According to PBEsol, antipolar orthorhombic hafnium(IV) oxide (in the TiO₂ lattice) has a mean nearest-neighbour distance of 2.034 Å and a mean bond length between the Hf site and its 6 nearest neighbours of 2.112 Å.
At the PBEsol level, CoNi₄Ru₃ (P2/m, #10) ([001], [010] shear strain component = +1.12%) shows a mean nearest-neighbour distance of 2.510 Å, a distance from ruthenium to the closest atom in its first coordination shell of 2.510 Å and a first-shell Ru bond distance (max.) of 2.584 Å.
According to PBEsol, CoLa₂O₆Si (P4/mmm, #123) (in the La₂CoTiO₆ lattice) has a mean nearest-neighbour distance of 2.003 Å and a mean bond length between the Si site and its 6 nearest neighbours of 1.855 Å.
According to PBE+D3(BJ), WMo3S8 (Pmm2) (+2.4% biaxial strain in the (010) plane, other dimensions held) has a mean nearest-neighbour distance of 2.417 Å, a distance from tungsten to the closest atom in its first coordination shell of 2.414 Å and a first-shell W bond distance (max.) of 2.421 Å.
At the PBEsol level, Ag₅AuIn₂ (C222, #21) (ε = +1.6% along [010], all other strain components zero) shows a mean nearest-neighbour distance of 2.906 Å, a distance from silver to the closest atom in its first coordination shell of 2.906 Å and a first-shell Ag bond distance (max.) of 2.974 Å.
According to PBEsol, CaAl2ZrO6 (P4/mmm) (on the lattice of SrAl2ZrO6) has a mean nearest-neighbour distance of 1.978 Å and a mean bond length between the Ca site and its 12 nearest neighbours of 2.703 Å.
At the LDA level, B3 aluminum monophosphide ([110], [001] shear strain component = +1.12%) shows a mean nearest-neighbour distance of 2.348 Å, a distance from phosphorus to the closest atom in its first coordination shell of 2.348 Å and a first-shell P bond distance (max.) of 2.358 Å.
According to PBE+D3(BJ), Bi₂SbSe₃ (P3m1, #156) (in the Bi₂SbTe₃ lattice) has a mean nearest-neighbour distance of 2.957 Å and a Se-site bond distance averaged over the first neighbor shell of 2.996 Å.
At the PBEsol level, stishovite (silicon(IV) oxide) (P4₂/mnm, #136) ([110], [001] shear strain component = +2.25%) shows a mean nearest-neighbour distance of 1.760 Å, a distance from silicon to the closest atom in its first coordination shell of 1.752 Å and a first-shell Si bond distance (max.) of 1.814 Å.
According to PBEsol, InGaAlP3 (P3m1) (on the lattice of InGaAlAs3) has a mean nearest-neighbour distance of 2.471 Å and a mean bond length between the P site and its 4 nearest neighbours of 2.518 Å.
At the PBEsol level, GeNiPdSi (Pm, #6) (+2% biaxial (100) strain at constant perpendicular cell length) shows a mean nearest-neighbour distance of 2.396 Å, a distance from nickel to the closest atom in its first coordination shell of 2.409 Å and a first-shell Ni bond distance (max.) of 2.901 Å.
According to PBE+D3(BJ), Hf₂NbSe₈Zr (P3̄m1, #164) (in the Hf₂ZrNbS₈ lattice) has a mean nearest-neighbour distance of 2.617 Å and a mean bond length between the Se site and its 3 nearest neighbours of 2.618 Å.
According to PBE, NbO₆Sr₂Ti (P4/mmm, #123) (ε = +1.6% along [001], all other strain components zero) has a mean nearest-neighbour distance of 2.160 Å, a distance from oxygen to the closest atom in its first coordination shell of 2.002 Å and a first-shell O bond distance (max.) of 2.039 Å.
According to PBE, a two-dimensional crystal of HfSe₂SnTe₂ (-1.5% in-plane biaxial strain) has a mean nearest-neighbour distance of 2.749 Å, a thickness between the outermost atoms of 3.466 Å, a distance from tin to the closest atom in its first coordination shell of 2.774 Å and a first-shell Sn bond distance (max.) of 2.956 Å.
According to PBE, Mg5ZnO6 (C2/m) (+1.5% biaxial strain in the (010) plane, other dimensions held) has a mean nearest-neighbour distance of 2.141 Å, a distance from oxygen to the closest atom in its first coordination shell of 2.128 Å and a first-shell O bond distance (max.) of 2.192 Å.
According to PBEsol, BaCeNaO₆Sb (F4̄3m, #216) (ε = -1.5% along [111], all other strain components zero) (remark: doubtful: the cells may differ in a second way, such as a distortion that only some of them made, so their differences needn't come from the stated change) has a mean nearest-neighbour distance of 2.180 Å, a distance from cerium to the closest atom in its first coordination shell of 2.184 Å and a first-shell Ce bond distance (max.) of 2.194 Å.
According to PBEsol, Al₃GaIn₃P₇ (Cm, #8) (in the In₃GaAl₃As₇ lattice) has a mean nearest-neighbour distance of 2.497 Å and a mean bond length between the P site and its 4 nearest neighbours of 2.536 Å.
According to PBE, IMn₂P (Cm, #8) (ε = -3% along [100], all other strain components zero) has a mean nearest-neighbour distance of 2.543 Å, a distance from iodine to the closest atom in its first coordination shell of 3.002 Å and a first-shell I bond distance (max.) of 3.146 Å.
At the PBEsol level, Ga₂La (P6/mmm, #191) (in the SrGa₂ lattice) shows a mean nearest-neighbour distance of 2.791 Å and a mean bond length between the La site and its 12 nearest neighbours of 3.419 Å.
According to PBEsol, ClFHRb (Ima2, #46) (in the CsHClF lattice) has a mean nearest-neighbour distance of 1.715 Å and a mean bond length between the Rb site and its 12 nearest neighbours of 3.470 Å.
At the r2SCAN+D3(BJ) level, WMo3S6Te2 (Imm2) (+3% biaxial strain in the (010) plane, other dimensions held) shows a mean nearest-neighbour distance of 2.473 Å, a distance from tellurium to the closest atom in its first coordination shell of 2.716 Å and a first-shell Te bond distance (max.) of 2.723 Å.
According to PBEsol, AlFe₂O₄ spinel (+1.5% biaxial (111) strain at constant perpendicular cell length) has a mean nearest-neighbour distance of 1.886 Å, a distance from oxygen to the closest atom in its first coordination shell of 1.805 Å and a first-shell O bond distance (max.) of 1.809 Å.
At the r²SCAN level, Nb₂O₁₀SbTa (Pm, #6) (remark: doubtful) shows a mean nearest-neighbour distance of 1.894 Å.
At the LDA level, GaInS₃ (Cm, #8) (+1.5% biaxial (010) strain at constant perpendicular cell length) shows a mean nearest-neighbour distance of 2.393 Å, a distance from sulfur to the closest atom in its first coordination shell of 2.303 Å and a first-shell S bond distance (max.) of 2.684 Å.
According to PBE+D3(BJ), SSeSn (P6₃mc, #186) (in the WSSe lattice) has a mean nearest-neighbour distance of 2.633 Å and a mean bond length between the Sn site and its 6 nearest neighbours of 2.680 Å.
At the PBE level, Sr2TiSnO6 (P4/m) (on the lattice of Sr2HfSnO6) shows a mean nearest-neighbour distance of 2.172 Å and a mean bond length between the Ti site and its 6 nearest neighbours of 2.029 Å.
At the rev-vdW-DF2 level, Ge₂MgSe₅Sn (P3m1, #156) (remark: doubtful) shows a mean nearest-neighbour distance of 2.698 Å and a lattice parameter c of 15.41 Å.
According to PBEsol, wurtzite aluminium nitride (ε = +2.4% along [112̄0], all other strain components zero) has a mean nearest-neighbour distance of 1.904 Å, a distance from nitrogen to the closest atom in its first coordination shell of 1.904 Å and a first-shell N bond distance (max.) of 1.914 Å.
According to PBE, MoP (P-6m2) (+2.25% shear strain between [1-100] and [11-20]) has a mean nearest-neighbour distance of 2.456 Å, a distance from phosphorus to the closest atom in its first coordination shell of 2.456 Å and a first-shell P bond distance (max.) of 2.468 Å.
According to PBEsol, Ni5Cu3Al4 (P3m1) (on the lattice of Ni5Cu3In4) has a mean nearest-neighbour distance of 2.561 Å and a mean bond length between the Al site and its 14 nearest neighbours of 2.795 Å.
According to PBEsol, CsInSe₃ (P2₁/c, #14) (in the CsInTe₃ lattice) has a mean nearest-neighbour distance of 2.725 Å and a mean bond length between the Se site and its 2 nearest neighbours of 2.540 Å.
According to r²SCAN, Ba₃O₉Sn₂Ti (P4/mmm, #123) (+1.6% biaxial (100) strain at constant perpendicular cell length) has a mean nearest-neighbour distance of 2.210 Å, a distance from tin to the closest atom in its first coordination shell of 2.048 Å and a first-shell Sn bond distance (max.) of 2.131 Å.